[DFT-r2SCAN] LaTeSe2O(100) surface (space group P4/nmm, No. 129), 6.2 Å thick: average nearest-neighbor distance = 2.493 Å, extent of the slab's atomic coordinates along the surface normal = 4.278 Å, minimum nearest-neighbour distance = 2.284 Å
[DFT-PBEsol] Mn2VAs(110) surface (space group Fm-3m, No. 225), 12.0 Å thick (remark: doubtful): average nearest-neighbor distance = 2.407 Å, extent of the slab's atomic coordinates along the surface normal = 10.39 Å, minimum nearest-neighbour distance = 2.361 Å
[DFT-r2SCAN] Mo5Nb6Ge(001) surface (space group Immm, No. 71), 13.5 Å thick: average nearest-neighbor distance = 2.721 Å, extent of the slab's atomic coordinates along the surface normal = 11.32 Å, minimum nearest-neighbour distance = 2.628 Å
[DFT-HSE06] InCdPSe(11-20) surface (space group R3m, No. 160), 4.2 Å thick: average nearest-neighbor distance = 2.510 Å, extent of the slab's atomic coordinates along the surface normal = 2.575 Å, minimum nearest-neighbour distance = 2.463 Å
[DFT-PBEsol] Zn4AgLa5, (110) film, approximately 8 Å thick, with Li on the outermost Ag sites: average nearest-neighbor distance = 3.116 Å, geometric thickness (center to center of the outermost atoms) = 5.822 Å, minimum distance d_min from a substitution site to any atom in the rest of the slab = 3.333 Å
[DFT-PBEsol] manganese selenide (MnSe) (space group P6_3/mmc, No. 194), (11-20) surface plane, 7.5 Å thick (remark: not the ground state): average nearest-neighbor distance = 2.518 Å, extent of the slab's atomic coordinates along the surface normal = 6.005 Å, minimum nearest-neighbour distance = 2.493 Å
[DFT-HSE06] antifluorite potassium polonide(111) surface, 4.8 Å thick: average nearest-neighbor distance = 3.612 Å, extent of the slab's atomic coordinates along the surface normal = 2.306 Å, minimum nearest-neighbour distance = 3.612 Å
[DFT-r2SCAN] Ni6HfSi6(10-11) surface (space group P6/mmm, No. 191), 11.1 Å thick: average nearest-neighbor distance = 2.346 Å, extent of the slab's atomic coordinates along the surface normal = 9.717 Å, minimum nearest-neighbour distance = 2.274 Å